formula & space group & system & functional & remark & result \\
\hline
InAl4Te7 & Pmn2_1, no. 31 & Pb_Al defect (site 2 of 2), site fraction 1/16 & HSE06 & - & calculated maximum bandgap in the neighbourhood of the Fermi energy 0.635 eV; calculated occupied-unoccupied gap 0.000 eV \\
HfTiSe2Te2 & P3m1, no. 156 & Sb_Te defect (site 1 of 4), site fraction 1/12 & r2SCAN+D3(BJ) & - & a-axis length 3.738 Å; c 25.86 Å; mean dopant–neighbour distance over the 3 closest atoms 2.861 Å; volume change per atom -0.480 % \\
Sc3InAl2N6 & Pmmm, no. 47 & Si_Al defect, site fraction 1/8 & PBEsol & - & calculated maximum bandgap in the neighbourhood of the Fermi energy 0.817 eV; calculated occupied-unoccupied gap 0.000 eV \\
zinc orthosilicate & I-42m, no. 121 & (100) surface, 7.1 Å thick film & MACE-MPA-0 (machine-learned potential) & - & γ_surf 0.80 J m⁻² \\
Sc6N5 & C2/m, no. 12 & neutral V_N defect (site 2 of 3), 33 atoms per supercell & vdW-DF3-opt2 & - & electronic density of states near the Fermi level (within about 0.4 eV) 0.297 states/eV per atom \\
NbIr2Rh & P4/mmm, no. 123 & Ta_Nb defect, 25% Ta doping & LDA & doubtful: the k-mesh, or the interpolation on it, may be too coarse & electronic density of states near the Fermi level (within about 0.4 eV) 0.476 states/eV per atom \\
Y4CoPd & C2/c, no. 15 & (001) surface, 5.1 Å thick film & r²SCAN & - & calculated bandgap 0.00 eV \\
Ba2Cu2O3 & C2/m, no. 12 & (100) surface, 19.4 Å thick film & PBEsol & - & γ_surf 0.52 J m⁻² \\
Ge2SeTe & Cm, no. 8 & (010) surface, 6.1 Å thick film & PBEsol & - & ionisation energy 4.79 eV \\
MgTl2SiTe2Se2 & C2, no. 5 & - & PBEsol & - & atomic volume 28.1 A^3/atom \\
Sc3Pt2In & P4/mmm, no. 123 & (101) surface, 9.4 Å thick film & HSE06 & - & E_vac − E_F 3.81 eV \\
Ag5Ga4 & I4/mmm, no. 139 & (110) surface, 7.0 Å thick film & GAM & - & E_vac − E_F 4.18 eV \\
In2Al3P2As3 & C2, no. 5 & neutral As_Al defect (site 2 of 2), 30-atom cell, chemical potentials of the pure elements & r2SCAN+D4 & - & energy of formation 2.84 eV \\
YSc2ZrSb2 & I4mm, no. 107 & - & r2SCAN+SOC & - & electronic density of states near the Fermi level (within about 0.4 eV) 0.938 states/eV per atom \\
Ag6InSn & P-6m2 & - & r2SCAN+SOC & - & electronic density of states near the Fermi level (within about 0.4 eV) 0.278 states/eV per atom \\
CdZnHg2Se3Te & Cm & - & PBEsol & - & transverse elastic wave velocity in the polycrystal 1.533 km s⁻¹; Θ_D (elastic) 168.3 K \\